Calculated properties

PET-MAD-S 1.6 (machine-learned potential) gives Mg3SnSTeSe2 [Cm] an isotropic shear modulus μ (Hill approximation) of 28.77 GPa, a Young's modulus (Voigt–Reuss–Hill average) of 72.45 GPa, a highest zone-center phonon frequency of the computed cell of 280.3 cm⁻¹, an excess enthalpy over a mechanical mixture of Cm Mg$_{3}$SnSSe$_{3}$ and Cm Mg$_{3}$SnSTe$_{3}$ of 13.63 meV per atom, a ν (Hill average) of 0.259 and a longitudinal sound velocity v$_{l}$ (polycrystalline) of 4.407 km/s. MACE-MPA-0 (machine-learned potential) gives the (001) face of LuNiAl$_{2}$ [Cmcm, orthorhombic] (6.8 Å thin film) a surface energy per unit area of 1.65 J/m². LDA predicts that a neutral missing H atom in antiperovskite Na$_{3}$TeH (40 atoms/cell) (remark: doubtful) has a total spin moment per cell of 0.000 μB and a maximum local spin moment of 0.000 μB. HSE06 gives the (111) face of Mg$_{3}$Ga [Pm$\bar{3}$m, cubic] (10.0 Å thin film) a work function of 3.83 eV. r2SCAN gives HfWZn$_{4}$ [F$\bar{4}$3m, cubic] (remark: doubtful: the average over energy may be far from the value at the Fermi level itself, and can even change the other way) a D(E) averaged from about 0.4 eV below to about 0.4 eV above E$_{F}$ of 0.566 states/eV per atom. HSE06 gives neutral Rh on the Ge site in RhAl$_{6}$Ge$_{2}$ [P31m, trigonal] (54 atoms/cell) a D(E) averaged from about 0.4 eV below to about 0.4 eV above E$_{F}$ of 0.220 states/eV per atom. HISS gives Ca$_{2}$Mg$_{3}$Ag [P6$_{3}$/mmc, hexagonal] a D(E) averaged from about 0.4 eV below to about 0.4 eV above E$_{F}$ of 0.499 states/eV per atom. r2SCAN gives RbK2OCl [P4/mbm] an effective mass of electrons of 0.42 m_0. HSE06 predicts that the (110) face of Sr$_{3}$Pt$_{4}$Ge$_{2}$ [C2/m, monoclinic] (7.9 Å thin film) has a calculated E$_{g}$ of 0.00 eV. optB88-vdW gives HfZr$_{7}$N$_{8}$ [C2/m, monoclinic] a D(E) averaged from about 0.4 eV below to about 0.4 eV above E$_{F}$ of 0.333 states/eV per atom. PBEsol gives Fe replacing Rh in RhAuSn$_{2}$ [P$\bar{3}$m1, trigonal] (1 out of 9) a D(E) averaged from about 0.4 eV below to about 0.4 eV above E$_{F}$ of 0.488 states/eV per atom, a spin polarisation in the vicinity of the Fermi level of -5.75 % and a maximum local spin moment of 1.489 μB. PBEsol gives PdCuSn [I4/mmm] an average volume per atom of 16.3 A^3/atom. HSE06 predicts that Bi replacing Ge (site 1 of 2) in Pd$_{2}$Ge [P31m, trigonal] (1 out of 9) has a D(E) averaged from about 0.4 eV below to about 0.4 eV above E$_{F}$ of 0.166 states/eV per atom. HSE06 gives K replacing La in Mg$_{9}$LaY$_{2}$ [R$\bar{3}$m, rhombohedral] (1 out of 4) a substitution energy E$_{sub}$ of 1.30 eV. LDA predicts that the (110) surface of Co2C [Pnnm] (12.2 Å film) has a D(E) averaged from about 0.2 eV below to about 0.2 eV above E$_{F}$ of 1.140 states/eV per atom, a spin polarisation in the vicinity of the Fermi level of -34.40 % and a maximum local spin moment of 0.999 μB. r2SCAN predicts that a neutral missing Sb atom (next to 4 In) in In$_{7}$GaAs$_{6}$Sb$_{2}$ [Pm, monoclinic] (32 atoms/cell) has a mean outward relaxation of the nearest neighbours around the defect of -0.335 Å and a maximum displacement of a host atom from its unrelaxed position of 0.654 Å. r2SCAN gives a neutral Mo-on-Ti antisite in TiMo2TaSi4 [Pmm2] (32-atom cell) a D(E) averaged from about 0.4 eV below to about 0.4 eV above E$_{F}$ of 0.474 states/eV per atom. HSE06 gives neutral Sn on the Ni site in Ni$_{2}$AuSn$_{4}$ [R$\bar{3}$m, rhombohedral] (28 atoms/cell) a D(E) averaged from about 0.4 eV below to about 0.4 eV above E$_{F}$ of 0.280 states/eV per atom. r2SCAN predicts that ZrTe$_{2}$ [P6$_{3}$mc, hexagonal] has a D(E) averaged from about 0.4 eV below to about 0.4 eV above E$_{F}$ of 0.237 states/eV per atom. HSE06 gives a neutral N vacancy in TaMo2CN2 [P-6m2] (24-atom cell, from the pure elements) (remark: doubtful: it includes the strain energy of another functional's geometry) a formation energy of 3.54 eV. r2SCAN predicts that neutral Mg on the Cu site (6-fold site) in MgCu$_{5}$ [F$\bar{4}$3m, cubic] (in the copper-rich limit, using a cell of 48 atoms) has a formation energy of 0.42 eV. OFR2 gives In replacing Sr in Sr$_{6}$GeO$_{8}$ [Fm$\bar{3}$m, cubic] (8.33% In doping) (remark: doubtful) a total spin moment per cell of 0.111 μB and a maximum local spin moment of 0.036 μB. HSE12+SOC gives the (101) surface of InBi [P4/nmm] (13.8 Å film) (remark: doubtful: it includes the strain energy of another functional's geometry) a surface energy per unit area of 0.31 J/m². rev-vdW-DF2 gives a neutral Nb vacancy in NbVGe2Sb2 [P4mm] (24-atom cell) a D(E) averaged from about 0.4 eV below to about 0.4 eV above E$_{F}$ of 0.403 states/eV per atom.